tetragonal Ta3Ru5B2 (No. 127), Hf_Ta defect (8-fold site), 1 out of 12 | rev-vdW-DF2 (remark: doubtful: it includes the strain energy of another functional's geometry) | substitutional energy: -0.4 eV
monoclinic Sc4In3N7 (No. 12), Sn_In defect (site 1 of 2), 1 out of 6 | PET-OMAD-S+D3(BJ) (machine-learned potential) | substitutional energy: -0.1 eV
orthorhombic Sn3GeO8 (No. 71), As_O defect (site 3 of 3), 1 out of 16 | GGA-PBE (remark: doubtful: it includes the strain energy of another functional's geometry) | substitutional energy: 5.2 eV
trigonal BaMg2Bi2 (No. 164), Cs_Ba defect, 1 out of 6 | GGA-PBE (remark: doubtful) | substitutional energy: 1.8 eV
Ca2Ge (I4/mmm), La substituting for Ca, under +1.5% of biaxial strain in the (001) plane, 1 in 16 | SevenNet-l3i5 (machine-learned potential) | substitutional energy: -0.2 eV
CoSi2 (I4/mmm), Ni substituting for Si, under -0.8% of biaxial strain in the (001) plane, 1 in 16 | PET-OMat-S (machine-learned potential) | substitutional energy: 0.7 eV
monoclinic In2Al3Sb2As3 (No. 8), Sn_Sb defect (next to 1 Al and 3 In), 1 out of 6 | r²SCAN (remark: doubtful) | substitutional energy: 0.8 eV
trigonal CSi3 (No. 156), B_Si defect (next to 1 C), 1 out of 27 | TPSS (remark: doubtful: it includes the strain energy of another functional's geometry) | substitutional energy: -1.1 eV
orthorhombic hafnium oxide (No. 29), P_O defect (3-fold site), 1 out of 16 | r²SCAN (remark: doubtful: it includes the strain energy of another functional's geometry) | substitutional energy: 8.5 eV
tetragonal Ti2CTe2 (No. 139), Sb_Te defect, 1 out of 10 | LDA (remark: doubtful: it includes the strain energy of another functional's geometry) | substitutional energy: 0.9 eV
Mo4S3Te5 (Cm), Cl substituting for S (site 3 of 3), 1 in 6 | r²SCAN+rVV10 | substitutional energy: 0.8 eV
monoclinic Si3GeO8 (No. 5), Al_Si defect (site 1 of 2), 1 out of 12 | r²SCAN | substitutional energy: 2.8 eV